Computed values

MoO2Cl2* dissociation to MoO2Cl* + Cl* on H/Mo(321) with 10.8 H atoms/nm², surface cell area 1.11 nm² / optB88-vdW//rev-vdW-DF2 (remark: the same calculation in rev-vdW-DF2 missed its lab check on clean surfaces' barriers; a pose with a barely broken bond is lower; an adsorbed state may be short-lived; it may split as it lands; the layer rearranges into a higher form than its reference, and a lower one may exist; the top lies below the separated reactants or products) / activation energy (E_a) relative to the adsorbed reactant state: -0.01 eV
tetragonal HgHf2 (I4/mmm, #139), relaxed using the r2SCAN functional / PBEsol (remark: the lattice has imaginary phonons at 295 K in one or more functionals) / product of bulk resistivity and electron mean free path for current along a, with constant mean free path: 11.7 ×10⁻¹⁶ Ω m² / ρλ along the c axis at constant λ: 18.1 ×10⁻¹⁶ Ω m² / ρ×λ figure of merit (constant mean free path, from the isotropic average of the conductivity tensor): 13.2 ×10⁻¹⁶ Ω m²
elementary step CH2N* + * → CH2* + N* on TaSi2(10-12) with Si termination / harmonic transition-state theory on optB88-vdW//rev-vdW-DF2 (remark: the same calculation in rev-vdW-DF2 missed its lab check on barriers; the surface itself rearranges) / 200 °C forward rate constant, log10(k/s⁻¹): 4.3 / 300 °C forward rate constant, log10(k/s⁻¹): 5.8 / 400 °C forward rate constant, log10(k/s⁻¹): 6.9 / log10 of the reverse rate constant in s⁻¹ at 300 °C, per site at unit coverages: 0.0
amorphous AlF3, ligand transfer F* + HCl → Cl* + HF, which hands Cl to a top Al atom (originally bonded to 5 F), 1.39 nm² cell / r2SCAN+rVV10 (remark: one site of one small amorphous model) / transition-state Bader charge of the reacting Al atom: 2.63 e / transition-state Bader charge of the reacting F atom: -0.79 e / transition-state Bader charge of the reacting H atom: 0.56 e / transition-state Bader charge of the reacting Cl atom: -0.62 e
Al-site P at the Σ11 (113) symmetric grain boundary ([1-10] tilt axis) of L12-type Al3Sc, substitutional at an Al site 2.5 Å from the GB plane, one solute per 1.11 nm² / r2SCAN (remark: not checked against measurements) / energy of the segregated solute minus that of the solute on a substitutional site in bulk Al3Sc: -0.35 eV
(111) surface of silicon with one H atop every top-layer Si atom, etch step (*Si)2SiF2 + H2O(g) → (*Si)SiF2(OH) + *SiH (H2O breaking the Si-Si back bond; once the site has reacted with 1 HF), 1.15 nm² surface cell / r2SCAN+rVV10 (remark: this method missed its lab check on barriers) / activation energy from the adsorbed state: 1.14 eV / apparent activation barrier relative to the separated reactants: 0.91 eV / reverse barrier: 1.70 eV / effective barrier, defined as the largest rise from any state to a later state: 1.14 eV
polar orthorhombic (Pca21) Hf0.5Zr0.5O2, (111) thin film under +3% biaxial strain, one quasirandom Hf16Zr16O64 supercell / r2SCAN (remark: not checked against measurements) / unit-cell edge length a: 5.343 Å / cell parameter b: 5.117 Å / lattice constant c: 5.125 Å
orthorhombic RhSi (Pnma, #62), at stoichiometry / PBEsol + transition-state theory with r2SCAN vibrations (remark: the same calculation in r2SCAN missed its lab check on diffusion in compounds; a lower path may exist) / Arrhenius activation energy of the b-axis mass-transport diffusion coefficient of complete formula units (not a tracer coefficient) at 300 °C: 4.03 eV / log10 D_b of whole formula units (D_b in cm²/s, net transport along b, not tracer) at 100 °C: -53.8 / log10 D_b of whole formula units (D_b in cm²/s, net transport along b, not tracer) at 300 °C: -34.8 / log10 D_b of whole formula units (D_b in cm²/s, net transport along b, not tracer) at 400 °C: -29.5
Σ3 (55-4)/(-1-18) [1-10] asymmetric tilt GB in bcc W / r2SCAN (remark: not checked against measurements) / W_sep: 6.54 J/m^2
[VO2(H2PO4)(OH)]⁻ anion in water, tetrahedral, singlet, ligand bound by 1 phosphoryl O, protonated at phosphoryl O ×2; ligand, in any protonation state: phosphate / B3LYP-D4/C-PCM with no outer waters / highest harmonic vibrational frequency: 3761 cm^-1
amorphous InGaZnO4 generated with a cooling rate of 3 K/ps, O atom (bonded to 2 Ga and 1 Zn at 1.83 to 1.88 Å), non-defective cell, melt-quench realization 8 / LAK on r2SCAN geometries (remark: such values missed their lab check; a learned potential made the glass) / ¹⁷O C_Q: 5.30 MHz
the gas-phase dissociation RuI2(CO)4⁺ (rearranged) → RuI(CO)4⁺ + I / ωB97M-V//ωB97X-D3(BJ) (remark: not checked against measurements; includes a large, rough spin-orbit shift) / dissociation energy D_0: 1.59 eV
β-Si3N4(0001) with 6.0 NH2 and 6.0 NH per nm², O atom (in CH3O3S, which has no bond to the surface; bonded to S; accepting an H bond from N; one of 3 alike) of reacted MeSO3H (split into CH3O3S (with no bond to the surface) and H (on N)), coverage 0.67 per nm² / PBEsol ΔSCF on r2SCAN+rVV10 geometries (remark: not checked against measurements; other products may be lower) / ΔE_B(O 1s) vs. S-bound O in CH3SO3H(g): -3.08 eV
zinc-blende GaAs (F-43m), Sb on As's site, neutral / HSE06 / isotropic on-site force constant of Sb: 12.1 eV/Å²
shorted TaN/HfO2/TaN ferroelectric capacitor (Pca21 film, all layers (001)-oriented), 8-cation-layer film, NaCl-type TaN coherently strained to it, single domain, atomically abrupt interfaces, cubic fluorite as the polarization reference / LDA on r2SCAN+rVV10 geometries (remark: not checked against measurements; the electrode is strained by up to 6.4%; an electrode reconstructed) / electric field across the film thickness (negative when opposing the polarisation): -3.8 MV/cm
the reaction AlCpCl2* → AlCpCl* + Cl* on Al-terminated γ-TiAl(110) / rev-vdW-DF2 / d_TS(Al-Cl), breaking bond: 3.33 Å / TS imaginary mode frequency with a frozen slab (absolute value): 45 cm^-1 / Bader charge on the adsorbate in the transition state (net): -1.56 e / ΔE_ZPE‡ for the forward reaction: -0.01 eV